At the DFT-r2SCAN level, Hf3TiSe8 in P1 shows a heat of formation of -1.3 eV atom⁻¹.
At the DFT-r2SCAN level, monoclinic PbS6SnSr4 in C2 shows a heat of formation of -1.8 eV atom⁻¹.
According to rVV10, CrAlSe3 in Cmc21 has a heat of formation of -0.7 eV atom⁻¹.
At the r2SCAN+rVV10+SOC level, rhombohedral Al6InSb7 in R3m (remark: doubtful: it includes the strain energy of another functional's geometry) shows a heat of formation of -0.2 eV atom⁻¹.
According to r2SCAN+SOC, hexagonal RhSi3Y2 in P63/mmc has a heat of formation of -1.0 eV atom⁻¹.
According to DFT-PBEsol, trigonal Ba2Bi2Sr in P-3m1 has a heat of formation of -0.9 eV atom⁻¹.
According to PET-OMat-S (machine-learned potential), monoclinic Mn5NbNi2Ta4 in C2/m has a heat of formation of -0.2 eV atom⁻¹.
According to DFT-HSE06, monoclinic Nb2O3 (niobium(III) oxide) in C2/c (remark: doubtful: it includes the strain energy of another functional's geometry) has a heat of formation of -2.4 eV atom⁻¹.
According to MACE-MPA-0 (machine-learned potential), orthorhombic Hf3Ir6ScY2 in Immm (remark: doubtful: it relaxed to a cell whose proportions differ from the given one's by over 8%) has a heat of formation of -0.9 eV atom⁻¹.
At the PET-MAD-S 1.6 (machine-learned potential) level, orthorhombic BeS2Te2Zn3 in Cmm2 shows a heat of formation of -0.7 eV atom⁻¹.
According to HSE06+D3(BJ), tetragonal Nb5Se2 in I4/mmm (remark: doubtful: it includes the strain energy of another functional's geometry) has a heat of formation of -0.5 eV atom⁻¹.
At the DFT-HSE06 level, tetragonal Rh2SnY in I4/mmm (remark: doubtful: it includes the strain energy of another functional's geometry) shows a heat of formation of -1.0 eV atom⁻¹.
At the OFR2 level, tetragonal GeHf2O8Si in I-4m2 shows a heat of formation of -3.0 eV atom⁻¹.
At the r2SCAN+D3(BJ)-ATM level, rhombohedral Ag5Al2 in R-3m (remark: doubtful: it includes the strain energy of another functional's geometry) shows a heat of formation of 0.0 eV atom⁻¹.
At the DFT (LDA) level, Rh3Ni5 in Cmmm (remark: doubtful: it includes the strain energy of another functional's geometry) shows a heat of formation of 0.1 eV atom⁻¹.
At the optB88-vdW level, a two-dimensional crystal of monoclinic S2Se8Sn4Zr in Cm (1 layer thick) (remark: doubtful: it includes the strain energy of another functional's geometry) shows a heat of formation of -0.4 eV atom⁻¹.
At the PET-MAD-S 1.6 (machine-learned potential) level, Ta4VRe6Si in Amm2 shows a heat of formation of -0.4 eV atom⁻¹.
At the DFT-HSE06 level, orthorhombic C4FeSc3 in Immm (remark: doubtful: it includes the strain energy of another functional's geometry) shows a heat of formation of -0.4 eV atom⁻¹.
According to MACE-MPA-0+D3(BJ) (machine-learned potential), trigonal Cl2IK3 in P-3m1 has a heat of formation of -2.0 eV atom⁻¹.
At the PET-OMat-S (machine-learned potential) level, orthorhombic AsCoSc2 in Amm2 shows a heat of formation of -0.8 eV atom⁻¹.
At the DFT-PBEsol level, monoclinic HgMg3SSe3 in Pm shows a heat of formation of -1.0 eV atom⁻¹.
At the DFT-HSE06 level, orthorhombic CGaTi3 in Cmcm shows a heat of formation of -0.8 eV atom⁻¹.
At the DFT-PBEsol level, hexagonal Au2PdZn3Zr3 in P-62m shows a heat of formation of -0.5 eV atom⁻¹.
According to AM05, monoclinic NiSi4Ti2Zr in Pm (remark: doubtful: it includes the strain energy of another functional's geometry) has a heat of formation of -0.7 eV atom⁻¹.